Simulation summary

With HISS+SOC, we obtain for cubic Cd2Y (Fd-3m, No. 227) a density of states within about 0.2 eV of the Fermi level of 0.548 states/eV per atom.
Calculations on rhombohedral Al7P2As5 (R3m, No. 160) with hybrid DFT (HSE06) yield a calculated band gap of 2.08 eV.
Calculations on delafossite LaCuO2 ((0001) biaxial strain, ε = -2.4%) with DFT (PBEsol) yield a lowest optical phonon at the zone centre (negative if imaginary) of 115.5 cm⁻¹.
Calculations on Al4P3As (I-42m) (+2.4% uniaxial strain along [001]) with DFT (PBEsol) yield a calculated smallest direct gap of 1.468 eV.
With DFT (PBEsol), we obtain for Hf3MoZr2C2N4 (Amm2) a density of states within about 0.4 eV of the Fermi level of 0.374 states/eV per atom, a shear modulus (Hill average) of 167.2 GPa, a Young's modulus (Hill average) of 416.3 GPa, a highest zone-centre vibration of the computed cell of 636.4 cm⁻¹, a largest spin moment on one atom of 0.283 μB and a Poisson's ratio (Hill average) of 0.244.
With HISS, we obtain for monoclinic Mg3Nb2O8 (C2/m, No. 12) (uniaxially strained by -4.5% along [001]) (remark: without LO-TO splitting) a highest zone-center phonon frequency of 904 cm⁻¹.
With HISS+SOC, we obtain for Ta5W3N8 (C2/m) a density of states within about 0.4 eV of the Fermi level of 0.280 states/eV per atom and an energy of mixing from WN and TaN in the P63mc structure of -10.65 meV/atom.
Calculations on orthorhombic Mo2Ru3Ag3 (Amm2, No. 38) with MACE-MPA-0 (machine-learned potential) yield a lowest optical phonon at the zone centre (negative if imaginary) of 31.02 cm⁻¹.